DFT results

With DFT-r2SCAN, we obtain for La$_{5}$Ru$_{2}$Ir [No. 140] a hyperbolic bandwidth of 0.00 eV and an average interband contribution to Im(ε) in the 800–2500 nm range of 49.
Calculations on CrRh$_{2}$Zn [No. 225] with DFT-r2SCAN yield an absorption cross section per unit volume of a small sphere in water from 400 to 700 nm of 11 μm²/μm³ and an absorption cross section per unit volume of a small sphere in water from 700 to 1350 nm of 3.1 μm²/μm³.